When InP in P63mc (wurtzite structure, in tension along [2-1-10], other stresses relaxed) is calculated with GGA-PBEsol (remark: the same calculation in r2SCAN missed its lab check), the ideal strength in tension (first peak of the true stress vs. strain curve) is 10.1 GPa. When BaF2 in Fm-3m (fluorite-type structure, in tension along [111], other stresses relaxed) is calculated with HSE06 on r2SCAN geometries (remark: the same calculation in r2SCAN missed its lab check), the ideal tensile strength (ITS) estimate at the critical strain from r2SCAN is 5.14 GPa. We ran RPBE on Th_Ir at the fcc Ir Σ9 (221)[11̄0] symmetric tilt grain boundary (76-site bicrystal (narrowest width 5.4 Å, GBs 13 Å apart) with one Th per 0.45 nm² of GB, stretched normal to the GB plane at 0 K with the lateral cell vectors frozen) (remark: not checked against measurements; a rearranged structure's, as it gave way in part first, so it may depend much on the loading steps; usually a few % past an instability) and found that its ideal tensile strength σ_max (peak normal stress) is 18.5 GPa. When an ordered substitutional alloy with B occupying 1/8 of the Ga sites in GaAs in F4̄3m (neutral Ga₇BAs₈ supercell, space group F4̄3m, uniaxial tension along [111], all other stress components relaxed) is calculated with HSE06 on r2SCAN geometries (remark: not checked against measurements; a rough estimate, from a coarse k-mesh; the structure may change to another form before the highest stress; the functionals may not fail in the same way; earlier instabilities weren't tested), the ideal tensile strength (ITS) estimate at the critical strain from r2SCAN is 11.3 GPa. When VN in Fm3̄m ([111] tensile deformation with full transverse and shear relaxation) is calculated with RPBE (remark: the same calculation in r2SCAN missed its lab check; in r2SCAN the structure is unstable, or nearly so, even before it's strained; another distortion may set in much earlier; earlier instabilities weren't tested), the ideal strength in tension (first peak of the true stress vs. strain curve) is 99.6 GPa. We ran r²SCAN on ZrAl₃ in I4/mmm (D0₂₃ structure, uniaxial tension along [100], all other stresses relaxed) (remark: this method missed its lab check; in r2SCAN an instability sets in before the peak) and found that its ideal strength in tension (first peak of the true stress vs. strain curve) is 22.2 GPa and its σ_ideal/E is 0.111. When a perfect crystal of fcc Au (pulled normal to (111) at 0 K with the lateral lattice held and no shear, in its smallest cell, which allows no slip) is calculated with GGA-PBEsol (remark: not checked against measurements), the ideal tensile strength σ_max (peak normal stress) is 16.0 GPa. We ran r²SCAN on Sc substituting for Cu at the Σ5 (310)[001] symmetric tilt grain boundary in fcc Cu (one Sc atom per 0.20 nm² of boundary, pulled along its normal at 0 K with the lateral lattice held, 40-site bicrystal 3.6 Å across at its narrowest with boundaries 12 Å apart) (remark: not checked against measurements; usually a few % past an instability) and found that its ideal tensile strength σ_max (peak normal stress) is 18.7 GPa. When an ordered substitutional alloy with Al occupying 1/16 of the Ge sites in Ge in Fd3̄m (neutral Ge₁₅Al supercell, space group F4̄3m, uniaxial tension along [111], all other stress components relaxed) is calculated with GGA-PBEsol (remark: not checked against measurements; earlier instabilities weren't tested), the ideal strength in tension (first peak of the true stress vs. strain curve) is 13.7 GPa, the nominal tensile strain at the stress maximum is 17.5 % and the change in ideal tensile strength relative to the pure host is 1.0 %. We ran GGA-PBEsol on defect-free CsCl-type IrAl (0 K tension perpendicular to (112), fixed in-plane lattice, zero shear, smallest oriented cell, no slip possible) (remark: not checked against measurements) and found that its ideal tensile strength σ_max (peak normal stress) is 34.4 GPa. When Ru in Fm3̄m (uniaxial tension along [100] superimposed on a constant hydrostatic tensile stress of 2 GPa, other stress components relaxed, stress and strain relative to the hydrostatic state) is calculated with r²SCAN (remark: not checked against measurements; in r2SCAN an instability sets in before the peak), the ideal strength in tension (first peak of the true stress vs. strain curve) is 48.0 GPa and the nominal tensile strain at the stress maximum is 22.5 %. We ran RPBE on CdSe in P63mc (wurtzite structure, in tension along [2-1-10], other stresses relaxed) (remark: the same calculation in r2SCAN missed its lab check) and found that its ideal strength in tension (first peak of the true stress vs. strain curve) is 5.08 GPa.